Within Tersoff (force field), SiO2 (Ima2) (+1.5% strain along the [100] axis, no transverse cell relaxation) is found to have a strain energy per atom of 1.272 meV atom⁻¹ and a σ_uniaxial (tensile > 0) of 1.459 GPa.

Within DFT (PBE), WMoO6 (Cmm2) (+1% uniaxial strain along [010]) is found to have a strain energy per atom of 0.503 meV atom⁻¹ and a σ_uniaxial (tensile > 0) of 1.176 GPa.

Si4C3Ge (Amm2) (-1% uniaxial strain along [001]) was studied in PET-OMat-S (machine-learned potential), where its strain energy per atom equals 0.810 meV atom⁻¹ and its σ_uniaxial (tensile > 0) equals -2.055 GPa.

Within DFT (PBEsol), BaSrAu10 (P6/mmm) (+1.6% uniaxial strain along [0001], other dimensions held) (remark: doubtful: the k-mesh, or the interpolation on it, may be too coarse) is found to have a strain energy per atom of 3.083 meV atom⁻¹ and a σ_uniaxial (tensile > 0) of 3.018 GPa.